DFT results

B1 magnesium monoxide, magnesium-site platinum, charge 0, spin 1, about Oh symmetry | PBEsol on HSE06 geometries | N↑ − N↓ summed over all Mg atoms 0.03 electrons | N↑ − N↓ summed over all O atoms 0.72 electrons | N↑ − N↓ summed over all Pt atoms 1.24 electrons